DFT results

[r2SCAN] monoclinic HfO₂, Hf-site Al, net spin 1 μB at charge 0 and 0 μB at charge -1 (remark: the same atoms are lower as another defect; such energies were too low in their lab check): E_em^vert (e⁻ capture, initial q = 0) = 3.42 eV
[r2SCAN] alpha-quartz SiO2 (P3221), Os on Si's site, net spin 0 μB at charge 0 and 1 μB at charge -1, in a metastable form at charge -1 (remark: the spin is unsure; a lower electronic state was found; such energies were too low in their lab check): E_em^vert (e⁻ capture, initial q = 0) = 0.68 eV, E_abs for electron photoemission to the conduction band from q = -1 (vertical) = 4.17 eV, vertical emission energy for radiative capture of a hole by the defect in charge state -1 = 2.43 eV, vertical photoionisation energy for hole release from charge state 0 = 5.92 eV
[DD-r2SCAN] monoclinic ZrO2 (P21/c), Hg on Zr's site, net spin 1 μB at charge +1 and 0 μB at charge 0, in a metastable form at charge +1 (remark: the host also self-traps holes; such values missed their lab check): vertical emission energy for radiative capture of a hole by the defect in charge state 0 = 0.39 eV, vertical photoionisation energy for hole release from charge state +1 = 2.30 eV
[HISS] 4H-SiC (P63mc), Ta on Si's site, on the quasi-cubic site of Si, net spin 0 μB at charge +1 and 1 μB at charge 0 (remark: such values missed their lab check): E_em^vert (e⁻ capture, initial q = +1) = 0.53 eV, E_abs for electron photoemission to the conduction band from q = 0 (vertical) = 1.31 eV, vertical emission energy for radiative capture of a hole by the defect in charge state 0 = 2.37 eV, vertical photoionisation energy for hole release from charge state +1 = 3.15 eV
[HISS] wurtzite ZnO, vacancy on the O sublattice, net spin 1 μB at charge +1 and 0 μB at charge 0 (remark: one charge is never the lowest (negative U); such values missed their lab check): E_em^vert (e⁻ capture, initial q = +1) = 0.18 eV, E_abs for electron photoemission to the conduction band from q = 0 (vertical) = 2.72 eV, vertical emission energy for radiative capture of a hole by the defect in charge state 0 = 0.75 eV, vertical photoionisation energy for hole release from charge state +1 = 3.28 eV
[HISS] diamond cubic Si, B–In complex (B_Si–In_Si), net spin 0 μB at charge 0 and 1 μB at charge -1 (remark: the spin is unsure; such values missed their lab check): E_em^vert (e⁻ capture, initial q = 0) = 0.74 eV, E_abs for electron photoemission to the conduction band from q = -1 (vertical) = 1.24 eV, vertical emission energy for radiative capture of a hole by the defect in charge state -1 = 0.18 eV, vertical photoionisation energy for hole release from charge state 0 = 0.68 eV
[HSE06] α-Al₂O₃ (R3̄c), Ru in an interstitial position, net spin 1 μB at charge +1 and 2 μB at charge 0 (remark: the spin is unsure; such energies were too low in their lab check): E_em^vert (e⁻ capture, initial q = +1) = 0.25 eV, E_abs for electron photoemission to the conduction band from q = 0 (vertical) = 3.51 eV, vertical emission energy for radiative capture of a hole by the defect in charge state 0 = 4.61 eV, vertical photoionisation energy for hole release from charge state +1 = 7.86 eV
[DD-r2SCAN] wurtzite GaN, W in an interstitial position, net spin 1 μB at charge +1 and 0 μB at charge 0 (remark: the same atoms are lower as another defect; such values missed their lab check): E_em^vert (e⁻ capture, initial q = +1) = 0.10 eV, E_abs for electron photoemission to the conduction band from q = 0 (vertical) = 1.19 eV, vertical emission energy for radiative capture of a hole by the defect in charge state 0 = 2.50 eV, vertical photoionisation energy for hole release from charge state +1 = 3.59 eV
[HISS] β-Ga₂O₃ (C2/m), O-site N, on the O site with 3 Ga neighbours at a mean 1.87 Å, net spin 1 μB at charge 0 and 0 μB at charge -1, in a metastable form at charge -1 (remark: such values missed their lab check): E_em^vert (e⁻ capture, initial q = 0) = 0.48 eV, E_abs for electron photoemission to the conduction band from q = -1 (vertical) = 2.86 eV
[HISS] β-Si₃N₄, N-site Ge, on the N site with 3 Si neighbours at a mean 1.73 Å, net spin 1 μB at charge 0 and 0 μB at charge -1, in a metastable form at charge -1 (remark: one charge is never the lowest (negative U); such values missed their lab check): E_em^vert (e⁻ capture, initial q = 0) = 1.07 eV, E_abs for electron photoemission to the conduction band from q = -1 (vertical) = 2.57 eV, vertical emission energy for radiative capture of a hole by the defect in charge state -1 = 4.05 eV, vertical photoionisation energy for hole release from charge state 0 = 5.56 eV
[DD-r2SCAN] InGaZnO₄ (P2/m), vacancy–H complex (V_Zn–Hᵢ), with its cations ordered, net spin 1 μB at charge 0 and 0 μB at charge -1 (remark: one charge is never the lowest (negative U); such values missed their lab check): E_em^vert (e⁻ capture, initial q = 0) = 1.04 eV, vertical photoionisation energy for hole release from charge state 0 = 3.04 eV